First-principles data

We ran r2SCAN on an O atom (bonded to 1 In, 1 Ga and 1 Zn; 2.77 Å from the defect) at an O vacancy holding one H (charge -1; as H on metal; the missing O was bonded to 3 In and 1 Zn; nearest metals Zn at 1.6 Å, In at 1.9 Å, In at 2.4 Å, In at 2.4 Å and Ga at 3.5 Å) in amorphous InGaZnO$_{4}$ (remark: such values missed their lab check; a learned potential made the glass; metals trap two of the electrons, and in HSE06 such forms are almost never as stable as charge +1) and found that its ¹⁷O NMR quadrupolar coupling parameter C_Q is 5.26 MHz and its electric field gradient asymmetry parameter is 0.45.

We ran LAK on r²SCAN geometries on an O atom (of a hydroxyl; neighbours Ga at 1.99 Å (which has 4 O), Zn at 2.03 Å (4 O), Zn at 2.15 Å (4 O); H at 0.969 Å; 0.97 Å from the defect) at interstitial H (charge +1; as a hydroxyl; nearest metals Ga at 2.4 Å, Zn at 2.4 Å, Zn at 2.6 Å, Ga at 3.2 Å and Zn at 3.4 Å) in non-crystalline In–Ga–Zn oxide with [In]:[Ga]:[Zn] = 1:3:6 (remark: such values missed their lab check; a learned potential made the glass) and found that its ¹⁷O NMR quadrupolar coupling parameter C_Q is -6.59 MHz and its electric field gradient asymmetry parameter is 0.33.